Calculated properties

Calculations on HgSnS2 (R-3m) with r2SCAN+rVV10+SOC yield a mean atomic volume of 22 Å³ per atom.
With GGA-PBEsol, we obtain for Pd4Zn2InSn (P4/mmm) a mean atomic volume of 16 Å³ per atom.
Calculations on RhPtAl2 (I4/mmm) with r2SCAN+SOC yield a mean atomic volume of 14 Å³ per atom.
With GGA-PBEsol, we obtain for Mg2Cd4SeTe5 (P3m1) a mean atomic volume of 33 Å³ per atom.
With r²SCAN, we obtain for Co3NiGeSi3 (R3) a mean atomic volume of 11 Å³ per atom.
Calculations on Mg2Zn2S3Se (Pm) with GGA-PBEsol yield a mean atomic volume of 22 Å³ per atom.
Calculations on InGaAl2Sb4 (P-4m2) (at 1 GPa) with r²SCAN yield a mean atomic volume of 30 Å³ per atom.
Calculations on Mg2La2CuAgP4 (Cm) with GGA-PBEsol yield a mean atomic volume of 21 Å³ per atom.